Simulation summary

LaSn (Cmcm, #63) by r2SCAN -> plasma energy 2.9 eV, root mean square Fermi speed 0.38 ×10⁶ m/s, coupling weighted logarithmic mean phonon energy 10 meV, coupling weighted root mean square phonon energy 12 meV, lambda times mean square phonon energy 50 meV², phonon energy below which half of lambda lies 11 meV
CsNbB$_2$O$_6$ (Pmn2$_1$, #31) by r2SCAN -> electronic permittivity 3.23, ionic permittivity 6.40, refractive index 1.80, birefringence 0.074, reflectance below the gap 0.081, electronic polarisability 15.1 Å³ per formula unit
cubic boron arsenide (F$\bar{4}$3m, #216), As(3d5/2) photoemission peak by HSE06 -> binding energy from the valence band top 41.18 eV
BaPt$_2$Al$_5$ (Immm, #71) by PBEsol + spin-orbit coupling -> plasma energy 4.5 eV, root mean square Fermi speed 0.67 ×10⁶ m/s, states of both spins at Fermi level 0.33 per eV per atom, electron phonon coupling lambda 0.40, transport electron phonon coupling 0.39, phonon energy below which half of the transport coupling lies 15 meV
Ca$_2$CrO$_3$(PO$_4$) (Cm, #8) by r2SCAN+U and HSE06 -> largest longitudinal e 0.55 C/m², largest longitudinal d 14.6 pC/N, largest shear d 40.6 pC/N, size of hydrostatic d 1.9 pC/N, largest longitudinal g 140 mV m/N, largest thickness coupling k2 2.4 %
Sn2SeS (P21/m) by r2SCAN+rVV10 and r2SCAN -> mean longitudinal polar phonon 26 meV
ZrIrSi (Pnma, #62) by PBEsol + spin-orbit coupling -> plasma energy (a) 2.2 eV, plasma energy (b) 2.7 eV, plasma energy (c) 3.1 eV
Mg$_4$MnTe$_5$ (I$\bar{4}$, #82) by r2SCAN+rVV10 and HSE06 -> static dielectric constant 7.4
Sm$_3$RuO$_7$ (Amm2, #38), at a temperature of 300 K by r2SCAN -> cubic forces at classical thermal displacements percent of harmonic 15, four phonon percent of heat carrying phonons scattering 19, tunnelling percent of conductivity 23
jarosite-type RbFe$_3$(SeO$_4$)$_2$(OH)$_6$ by r2SCAN+U -> rms displacement at 298 K (Se, c) 0.074 Å, rms displacement at 298 K (Se, perpendicular to c) 0.085 Å, rms displacement at 298 K (O, c) 0.104 Å, rms displacement at 298 K (O, perpendicular to c) 0.108 Å
K2CdP2O7 (C2/c), electrons by r2SCAN + spin-orbit coupling -> Seebeck coefficient at 300 K (doping 1e+18 per cm³) -409 μV/K, Seebeck coefficient at 300 K (doping 1e+19 per cm³) -218 μV/K, Seebeck coefficient at 300 K (doping 1e+20 per cm³) -72 μV/K
magnesium tetraboride (Pnma, #62), at a temperature of 300 K by r2SCAN -> lattice thermal conductivity (a) 12 W/(m K), lattice thermal conductivity (b) 17 W/(m K), lattice thermal conductivity (c) 12 W/(m K)
Ca4P2Te (I-42d), holes by r2SCAN + spin-orbit coupling -> Seebeck coefficient at 900 K (doping 1e+18 per cm³) 628 μV/K, Seebeck coefficient at 900 K (doping 1e+19 per cm³) 430 μV/K, Seebeck coefficient at 900 K (doping 1e+20 per cm³) 243 μV/K, Seebeck coefficient at 900 K (doping 1e+21 per cm³) 99 μV/K
LaCu$_3$S$_3$ (P$\bar{3}$1m, #162) by r2SCAN -> strongest infrared line 207 cm-1, strongest infrared line's intensity 665 km/mol, total infrared intensity 1967 km/mol, highest polar longitudinal frequency 303 cm-1
TiRuIrIn (F$\bar{4}$3m, #216), n-type carriers by r2SCAN + spin-orbit coupling (remark: The undoped crystal's own electrons and holes change the coefficient by 10 μV/K or more up to 10²¹ per cm³ at 300 K, up to 10²¹ at 600 K and up to 10²¹ at 900 K, and the second set's often at heavier doping and lower temperature too. Those values, of which some even have their sign reversed, hang on the overlap, and on giving electrons and holes the same relaxation time. HSE06 gives these bands a gap of 0.26 eV) -> highest power factor over relaxation time (300 K) 20 ×10¹⁰ W/(m K² s), highest power factor over relaxation time (600 K) 43 ×10¹⁰ W/(m K² s), highest power factor over relaxation time (900 K) 36 ×10¹⁰ W/(m K² s)
manganese phosphorus triselenide (C2/m, #12) by r2SCAN+rVV10 -> rms displacement at 298 K (Mn, a) 0.118 Å, rms displacement at 298 K (Mn, b) 0.117 Å, rms displacement at 298 K (Mn, c) 0.156 Å, rms displacement at 298 K (P, a) 0.091 Å, rms displacement at 298 K (P, b) 0.091 Å, rms displacement at 298 K (P, c) 0.118 Å